Q: What does r2SCAN on HSE06 geometries give for Cl on the O site next to Ge on the Al site in alpha-aluminum(III) oxide [R-3c, No. 167] (charge -1, spin 1/2, about C1 symmetry, nucleus: O with 4 Al at 1.86 to 1.99 Å, 2.81 Å from the atom with the most spin)?
A: The nuclear quadrupole coupling constant of ¹⁷O is 2.21 MHz and the N↑ − N↓ in the atom's Voronoi cell is 0.050 electrons.

Q: What does DD-PBE0 on HSE06 geometries give for Zr on the In site next to an O interstitial in bixbyite diindium trioxide [Ia-3, No. 206] (charge 0, spin 1/2, on the In site with 6 O at a mean 2.19 Å, about C1 symmetry, nucleus: O with 3 In at 2.11 to 2.23 Å and 1 Zr at 2.18 Å, 2.49 Å from the atom with the most spin) (remark: this charge is never the stable one; the sign means little, as η is near 1)?
A: The nuclear quadrupole coupling constant of ¹⁷O is -1.01 MHz.

Q: What does r2SCAN on HSE06 geometries give for Fe on the Ga site next to Li on the Ga site in beta-gallium sesquioxide (charge -2, spin 5/2, on the Ga site with 6 O at a mean 2.00 Å and the Ga site with 6 O at a mean 2.00 Å, about C1 symmetry, nucleus: O with 2 Ga at 1.81 to 1.93 Å, 1 Fe at 2.01 Å and 1 Li at 2.28 Å, 2.01 Å from the atom with the most spin)?
A: The nuclear quadrupole coupling constant of ¹⁷O is 4.21 MHz and the N↑ − N↓ in the atom's Voronoi cell is 0.117 electrons.

Q: What does r2SCAN on HSE06 geometries give for Os on Ti's site in tetragonal SrTiO3 [I4/mcm] (charge -1, spin 1/2, about C4h symmetry, nucleus: O with 2 Ti at 1.92 to 1.99 Å and 2 Sr at 2.66 to 2.71 Å, 4.4 Å from the atom with the most spin, mean of 8 alike) (remark: some of the distortion may be the host's own)?
A: The nuclear quadrupole coupling constant of ¹⁷O is -0.88 MHz and the N↑ − N↓ in the atom's Voronoi cell is 0.000 electrons.

Q: What does r2SCAN on HSE06 geometries give for S on O's site next to Ta on Hf's site in monoclinic HfO2 [P21/c] (charge -1, spin 1, on the O site with 3 Hf at a mean 2.08 Å, about C1 symmetry, nucleus: O with 3 Hf at 2.12 to 2.24 Å and 1 Ta at 2.24 Å, 2.24 Å from the atom with the most spin)?
A: The nuclear quadrupole coupling constant of ¹⁷O is -1.57 MHz and the N↑ − N↓ in the atom's Voronoi cell is 0.068 electrons.

Task: estimate the DD-PBE0 on HSE06 geometries result for Sc on Hf's site next to Ti on Hf's site in HfZrO4 [Pc] (polar orthorhombic phase, Hf and Zr in alternate (001) planes, charge 0, spin 1/2, about C1 symmetry, nucleus: O with 1 Ti at 1.86 Å, 1 Zr at 2.26 Å and 1 Hf at 2.41 Å, 2.4 Å from the atom with the most spin) (remark: a lower, rearranged state exists; the sign means little, as η is near 1).
Answer: nuclear quadrupole coupling constant of ¹⁷O 2.62 MHz

Q: What does r2SCAN on HSE06 geometries give for B on the Mg site next to Li on the Mg site in magnesium monoxide (charge +1, spin 1/2, about Cs symmetry, nucleus: O with 5 Mg at 2.01 to 2.06 Å, 3.07 Å from the atom with the most spin, mean of 2 alike) (remark: HSE06, which gave the structure, may spread the hole too far)?
A: The nuclear quadrupole coupling constant of ¹⁷O is 0.94 MHz and the N↑ − N↓ in the atom's Voronoi cell is 0.063 electrons.

Q: What does PBEsol on HSE06 geometries give for Ir on Si's site in α-quartz SiO2 [P3221] (charge -1, spin 1, about C2 symmetry, nucleus: O with 1 Si at 1.60 Å and 1 Ir at 1.94 Å, 1.94 Å from the atom with the most spin, mean of 2 alike) (remark: the sign means little, as η is near 1)?
A: The nuclear quadrupole coupling constant of ¹⁷O is 4.32 MHz.

Q: What does PBEsol on HSE06 geometries give for Sr on Zr's site next to a vacancy of O in monoclinic ZrO2 [P21/c] (charge -1, spin 1/2, on the O site with 3 Zr at a mean 2.09 Å, about C1 symmetry, nucleus: O with 3 Zr at 2.07 to 2.15 Å, 2.15 Å from the atom with the most spin) (remark: the sign means little, as η is near 1)?
A: The nuclear quadrupole coupling constant of ¹⁷O is 0.82 MHz.

Task: estimate the HSE result for Sb on the Hf site in hafnium(IV) silicate [I4_1/amd, No. 141] (charge 0, spin 1/2, about D2d symmetry, nucleus: O with 1 Si at 1.63 Å, 1 Sb at 2.15 Å and 1 Hf at 2.23 Å, 2.15 Å from the atom with the most spin, mean of 4 alike) (remark: this charge is never the stable one; the sign means little, as η is near 1).
Answer: nuclear quadrupole coupling constant of ¹⁷O 4.10 MHz and nuclear quadrupole coupling asymmetry η 0.98

Q: What does HSE give for Al on the Ge site next to Hf on the Ge site in alpha-quartz germanium(IV) oxide (charge 0, spin 1/2, about C1 symmetry, nucleus: O with 1 Ge at 1.74 Å and 1 Al at 1.75 Å, 2.46 Å from the atom with the most spin) (remark: HSE06, which gave the structure, may spread the hole too far; the sign means little, as η is near 1)?
A: The nuclear quadrupole coupling constant of ¹⁷O is 4.50 MHz and the nuclear quadrupole coupling asymmetry η is 0.98.

Task: estimate the HSE result for F on the O site next to a H interstitial in bixbyite yttrium sesquioxide (charge -1, spin 1/2, about C1 symmetry, nucleus: O with 4 Y at 2.22 to 2.30 Å, 4.05 Å from the atom with the most spin) (remark: the sign means little, as η is near 1).
Answer: nuclear quadrupole coupling constant of ¹⁷O 0.85 MHz and nuclear quadrupole coupling asymmetry η 0.95